Computed values

Task: estimate the B2GP-PLYP-D3(BJ)//ωB97X-D3(BJ) result for the gas-phase ion-pair formation e⁻ + GeH2Et2 → GeH2Et⁻ + C2H5⁺ + e⁻ (remark: not checked against measurements).
Answer: thermochemical threshold Eth(0 K) 9.87 eV

Q: What does r2SCAN give for an O atom (bonded to 1 Ga and 2 Zn; 3.30 Å from the defect) at interstitial H (charge -1; as a hydroxyl; nearest metals Ga at 2.6 Å, Zn at 2.6 Å, Zn at 2.7 Å, In at 3.0 Å and Ga at 3.2 Å) in am-InGaZnO4 (remark: such values missed their lab check; a learned potential made the glass; it may ionize in a larger cell; metals trap two of the electrons, and in HSE06 such forms are almost never as stable as charge +1; includes a lasting rearrangement of the glass)?
A: The oxygen-17 quadrupolar coupling C_Q is -4.06 MHz and the η (EFG) is 0.73.

Q: What does r²SCAN+rVV10 give for an F atom (in C4F4; bonded to C; F-C 1.37 Å; one of 2 alike) of reacted hexafluorobutadiene (split into 2 × F (on Al) and C4F4 (on Al and Ni)) on bare NiAl(110) (coverage 1.08 per nm²) (remark: other products may be lower)?
A: The height h above the top non-H atom of the adsorbate-free slab is 2.3 Å.

Task: estimate the ωB97X-D3(BJ) result for gaseous Ag(OH)⁺ (doublet, cation of: hydroxosilver).
Answer: harmonic normal-mode frequency no. 1 of 3 counted from the lowest 236 cm⁻¹, harmonic normal-mode frequency no. 2 of 3 counted from the lowest 467 cm⁻¹ and harmonic normal-mode frequency no. 3 of 3 counted from the lowest 3676 cm⁻¹